Computed values

r2SCAN meta-GGA gives V_O near the GeO$_2$/Ge(001) interface (2-coordinated site (all Ge) in amorphous GeO$_2$, 0.9 Å away from interface 2) (remark: one site in one model; one charge is only metastable; the same calculation in HSE06 missed its lab check) a +1/0 trap level above the germanium valence band edge of -1.89 eV, a 0/-1 trap level above the germanium valence band edge of 1.54 eV, a 0/-2 trap level above the germanium valence band edge of 0.97 eV and a -1/-2 trap level above the germanium valence band edge of 0.41 eV.